Computed values

| Crystal | Space group | System | Functional | Ionization potential [eV] |
|---|---|---|---|---|
| SrPbCl$_{4}$ | - | thin (11$\bar{2}$0)-oriented layer, slab thickness ca. 8 Å, Miller indices {110} in the underlying cubic lattice, Ge substitution at the outermost Pb positions | PBE0@PBE | 7.71 |
| SnPtS$_{4}$ | C2/m | 2D form, 1 ML | HSE06@PBE | 6.70 |